{"compound": "Al5MoRh4 intermetallic", "space_group": "#123", "method": "r2SCAN", "mean density of states in a window of roughly ±0.2 eV centred on E_F [states/eV per atom]": 0.392, "electron spin polarization in an energy window around E_F [%]": 22.13, "Hill shear modulus [GPa]": 101.1, "VRH-averaged elastic modulus E [GPa]": 260.7, "elastic stiffness c11 [GPa]": 319.5, "elastic stiffness c12 [GPa]": 146.4}
{"compound": "TaP2", "space_group": "P6/mmm", "method": "PBEsol", "incompressibility [GPa]": 166}
{"compound": "Fe6BSi2", "space_group": "P-62m", "system": "+3% biaxial strain in the (0001) plane, other dimensions held", "method": "PBEsol", "mean density of states in a window of roughly ±0.2 eV centred on E_F [states/eV per atom]": 0.571, "electron spin polarization in an energy window around E_F [%]": -38.92, "largest single-site spin moment (m_max) [μB]": 2.223, "energy difference ΔE with respect to the unstrained lattice [meV atom⁻¹]": 29.52, "average in-plane stress (tensile positive) [GPa]": 14.06}
{"compound": "Al2IrCrO8 (aluminum iridium chromium oxide)", "space_group": "#65", "method": "PET-OMat-S (machine-learned potential)", "incompressibility [GPa]": 206}
{"compound": "Ba2TbSbO6", "space_group": "#225", "method": "PBEsol", "calculated band gap E_g [eV]": 0.29}
{"compound": "Ca3YPt4 intermetallic", "space_group": "#139", "method": "HSE06", "volume [Å3/atom]": 21.2}
{"compound": "Ta6S (tantalum sulfide)", "space_group": "#2", "method": "LDA", "mean density of states in a window of roughly ±0.4 eV centred on E_F [states/eV per atom]": 0.666}
{"compound": "Ga4SnSb2Te", "space_group": "Cm", "method": "HSE06", "remark": "doubtful: it includes the strain energy of another functional's geometry", "enthalpy of formation [eV/atom]": -0.19}
{"compound": "Sr2FeO3H", "space_group": "#71", "method": "PBEsol", "remark": "doubtful; without LO-TO splitting", "highest Γ-point phonon frequency [cm-1]": 1128}
{"compound": "Au2CuPbS4", "space_group": "I-42m", "method": "HSE06", "mean density of states in a window of roughly ±0.2 eV centred on E_F [states/eV per atom]": 0.429}
{"compound": "Mg2Pb5S5Se2", "space_group": "Cm", "method": "r2SCAN", "theoretical density [g/cm3]": 6.683, "mean nearest-neighbour distance [Å]": 2.758, "a-axis lattice constant [Å]": 18.14, "b-axis length [Å]": 4.087, "unit-cell edge length c [Å]": 10.07, "conventional-cell β [degrees]": 110.9}
{"compound": "CrIrTe (chromium iridium telluride)", "space_group": "#63", "system": "at 6 GPa", "method": "r2SCAN+D3(BJ)", "calculated band gap E_g [eV]": 0.00}
{"compound": "CoCu4In intermetallic", "space_group": "#216", "method": "r2SCAN", "remark": "doubtful: the average over energy may be far from the value at the Fermi level itself, and can even change the other way", "mean density of states in a window of roughly ±0.2 eV centred on E_F [states/eV per atom]": 0.980}
{"compound": "C5FeO5", "space_group": "#15", "system": "+2.4% biaxial strain in (100), no Poisson relaxation", "method": "rVV10", "energy difference ΔE with respect to the unstrained lattice [meV atom⁻¹]": 1.236, "average in-plane stress (tensile positive) [GPa]": 0.507}
{"compound": "Pb6H18F2N2Pd", "space_group": "C2/m", "method": "r2SCANh", "calculated band gap E_g [eV]": 2.27}
{"compound": "Fe7Pd intermetallic", "space_group": "#47", "method": "vdW-DF-C09", "remark": "doubtful: it includes the strain energy of another functional's geometry", "enthalpy of formation [eV/atom]": 0.07}